bcc Mo, (111) surface plane, film 4.5 angstroms in thickness
functional: DFT-r2SCAN
remark: doubtful
N(E) within ~0.2 eV of EF: 0.586 states/eV per atom

SrAl2Si2 [P-3m1, trigonal], cadmium incorporated on the aluminum sublattice (Cd_Al), site fraction 1/12
functional: DFT (LDA)
N(E) within ~0.4 eV of EF: 0.186 states/eV per atom

Sn3S2Se4 [C2/m, monoclinic], atomically thin sheet, thickness 1 layer
functional: PBE+D3(BJ)
ionization potential: 5.98 eV

In2AlP2As [P3m1], Si substituting for As, 1 in 4
functional: DFT-PBEsol
substitution energy: 1.31 eV